First-principles data

[r2SCAN] Pb4Si4Ge3C5 in Imm2: formation energy = 0.57 eV per atom
[HSE06] In2ZrF6 in C2/m, (010)-oriented surface, 11.6 Å thick film: theoretical smallest direct gap = 4.122 eV